Calculated properties

## KPaN₂ (R3̄m)
r2SCAN shifted to the HSE06 gap with spin–orbit coupling results
direct-transition absorption onset at α = 1 × 10⁴ cm⁻¹: 3.33 eV
calculated E_onset − E_g: 0.32 eV
direct-transition absorption onset at α = 10 × 10⁴ cm⁻¹: 3.64 eV
direct absorption coefficient at 589 nm: 0.00 per μm
ideal solar conversion efficiency of a 0.5 micron thick PV cell without phonon-assisted absorption: 2.0 %

## sodium zinc fluoride (Pnma)
r2SCAN shifted to the HSE06 gap results
direct-transition absorption onset at α = 1 × 10⁴ cm⁻¹: 8.08 eV
calculated E_onset − E_g: 1.69 eV
direct-transition absorption onset at α = 10 × 10⁴ cm⁻¹: 8.37 eV
direct absorption coefficient at 589 nm: 0.00 per μm
ideal solar conversion efficiency of a 0.5 micron thick PV cell without phonon-assisted absorption: 0.0 %

## CaAg₂V₄O₁₂ (P4/nbm)
r2SCAN shifted to the HSE06 gap results
direct-transition absorption onset at α = 1 × 10⁴ cm⁻¹: 3.12 eV
calculated E_onset − E_g: 0.00 eV
direct-transition absorption onset at α = 10 × 10⁴ cm⁻¹: 3.20 eV
direct absorption coefficient at 589 nm: 0.00 per μm
ideal solar conversion efficiency of a 0.5 micron thick PV cell without phonon-assisted absorption: 3.2 %

## C₅H₈S₂ (P2₁/c)
r2SCAN+rVV10 shifted to the HSE06 gap results
direct-transition absorption onset at α = 1 × 10⁴ cm⁻¹: 4.97 eV
calculated E_onset − E_g: 0.13 eV
direct-transition absorption onset at α = 10 × 10⁴ cm⁻¹: 5.27 eV
direct absorption coefficient at 589 nm: 0.00 per μm
ideal solar conversion efficiency of a 0.5 micron thick PV cell without phonon-assisted absorption: 0.0 %

## RbAuBr2 (R-3m)
r2SCAN shifted to the HSE06 gap with spin–orbit coupling results
direct-transition absorption onset at α = 1 × 10⁴ cm⁻¹: 4.89 eV
calculated E_onset − E_g: 0.73 eV
direct-transition absorption onset at α = 10 × 10⁴ cm⁻¹: 6.02 eV
direct absorption coefficient at 589 nm: 0.00 per μm
ideal solar conversion efficiency of a 0.5 micron thick PV cell without phonon-assisted absorption: 0.0 %

## sodium aluminium diphosphate (P2₁/c)
r2SCAN shifted to the HSE06 gap results
direct-transition absorption onset at α = 1 × 10⁴ cm⁻¹: 8.42 eV
calculated E_onset − E_g: 0.96 eV
direct-transition absorption onset at α = 10 × 10⁴ cm⁻¹: 9.41 eV
direct absorption coefficient at 589 nm: 0.00 per μm
ideal solar conversion efficiency of a 0.5 micron thick PV cell without phonon-assisted absorption: 0.0 %

## Pb2Pa2O7 (Cmmm)
r2SCAN shifted to the HSE06 gap results
direct-transition absorption onset at α = 1 × 10⁴ cm⁻¹: 4.02 eV
calculated E_onset − E_g: 0.82 eV
direct-transition absorption onset at α = 10 × 10⁴ cm⁻¹: 4.46 eV
direct absorption coefficient at 589 nm: 0.00 per μm
ideal solar conversion efficiency of a 0.5 micron thick PV cell without phonon-assisted absorption: 0.1 %

## C₁₁H₈BrN₃O (P1̄)
r2SCAN+rVV10 shifted to the HSE06 gap results
direct-transition absorption onset at α = 1 × 10⁴ cm⁻¹: 3.17 eV
calculated E_onset − E_g: 0.07 eV
direct-transition absorption onset at α = 10 × 10⁴ cm⁻¹: 3.42 eV
direct absorption coefficient at 589 nm: 0.00 per μm
ideal solar conversion efficiency of a 0.5 micron thick PV cell without phonon-assisted absorption: 2.9 %

## Li₃LaSe₃ (R3̄)
r2SCAN shifted to the HSE06 gap results
direct-transition absorption onset at α = 1 × 10⁴ cm⁻¹: 3.70 eV
calculated E_onset − E_g: 0.27 eV
direct-transition absorption onset at α = 10 × 10⁴ cm⁻¹: 3.86 eV
direct absorption coefficient at 589 nm: 0.00 per μm
ideal solar conversion efficiency of a 0.5 micron thick PV cell without phonon-assisted absorption: 0.6 %

## RbSmO2 (R-3m)
r2SCAN shifted to the HSE06 gap results
remark: 4f levels left out
direct-transition absorption onset at α = 1 × 10⁴ cm⁻¹: 5.04 eV
calculated E_onset − E_g: 0.12 eV
direct-transition absorption onset at α = 10 × 10⁴ cm⁻¹: 5.40 eV
direct absorption coefficient at 589 nm: 0.00 per μm
ideal solar conversion efficiency of a 0.5 micron thick PV cell without phonon-assisted absorption: 0.0 %

## (NH4)2Mn(H2P2O7)2·2H2O (P-1)
r2SCAN+U+rVV10 shifted to the HSE06 gap results
direct-transition absorption onset at α = 1 × 10⁴ cm⁻¹: 7.17 eV
calculated E_onset − E_g: 1.94 eV
direct-transition absorption onset at α = 10 × 10⁴ cm⁻¹: 8.68 eV
direct absorption coefficient at 589 nm: 0.00 per μm
ideal solar conversion efficiency of a 0.5 micron thick PV cell without phonon-assisted absorption: 0.0 %

## solongoite (Ca₂[B₃O₄(OH)₄]Cl)
r2SCAN shifted to the HSE06 gap results
direct-transition absorption onset at α = 1 × 10⁴ cm⁻¹: 7.50 eV
calculated E_onset − E_g: 0.19 eV
direct-transition absorption onset at α = 10 × 10⁴ cm⁻¹: 8.30 eV
direct absorption coefficient at 589 nm: 0.00 per μm
ideal solar conversion efficiency of a 0.5 micron thick PV cell without phonon-assisted absorption: 0.0 %

## C18H4CuF10N2O4 (P-1)
r2SCAN+rVV10 shifted to the HSE06 gap results
direct-transition absorption onset at α = 1 × 10⁴ cm⁻¹: 3.36 eV
calculated E_onset − E_g: 0.00 eV
direct-transition absorption onset at α = 10 × 10⁴ cm⁻¹: 5.30 eV
direct absorption coefficient at 589 nm: 0.00 per μm
ideal solar conversion efficiency of a 0.5 micron thick PV cell without phonon-assisted absorption: 1.3 %

## InHf₂(PO₄)₃ (R3̄c)
r2SCAN shifted to the HSE06 gap results
direct-transition absorption onset at α = 1 × 10⁴ cm⁻¹: 5.59 eV
calculated E_onset − E_g: 0.00 eV
direct-transition absorption onset at α = 10 × 10⁴ cm⁻¹: 5.63 eV
direct absorption coefficient at 589 nm: 0.00 per μm
ideal solar conversion efficiency of a 0.5 micron thick PV cell without phonon-assisted absorption: 0.0 %

## C₁₀H₁₀O₄ (P1̄)
r2SCAN+rVV10 shifted to the HSE06 gap results
direct-transition absorption onset at α = 1 × 10⁴ cm⁻¹: 4.51 eV
calculated E_onset − E_g: 0.01 eV
direct-transition absorption onset at α = 10 × 10⁴ cm⁻¹: 4.60 eV
direct absorption coefficient at 589 nm: 0.00 per μm
ideal solar conversion efficiency of a 0.5 micron thick PV cell without phonon-assisted absorption: 0.0 %

## ThP4O12 (P-1)
r2SCAN shifted to the HSE06 gap results
direct-transition absorption onset at α = 1 × 10⁴ cm⁻¹: 7.71 eV
calculated E_onset − E_g: 0.02 eV
direct-transition absorption onset at α = 10 × 10⁴ cm⁻¹: 7.88 eV
direct absorption coefficient at 589 nm: 0.00 per μm
ideal solar conversion efficiency of a 0.5 micron thick PV cell without phonon-assisted absorption: 0.0 %